Simulation summary

Co7NiCu4 (P3m1) / MGGAC / density of states within about 0.4 eV of the Fermi level 0.661 states/eV per atom / spin polarisation near the Fermi level -55.74 % / largest spin moment on one atom 1.901 μB
monoclinic WMoVSe6 (Cm) / r2SCAN / net magnetic moment 0.11 μB/atom